r²SCAN predicts that Zr₂ON₂ (space group Iba2, orthorhombic) has a cell volume per atom of 13.1 Å³ per atom.
GGA-PBE gives the (10-13) surface of BaBeSi (space group P63/mmc) a surface energy per unit area of 0.69 J/m2.
r²SCAN predicts that SrHF (space group P4/nmm) has a net magnetization of 0.00 μB/atom.
r2SCAN+rVV10 gives Li3MgAlTe2Se2 (space group P21/c) a heat of formation of -1.15 eV/atom.